Crystal & Symmetry & Method & Elastic Debye temperature θ_D [K] \\
\hline
Cr1 Mn2 Si1 & P4/mmm, no. 123 & r2SCAN meta-GGA & 669.5 \\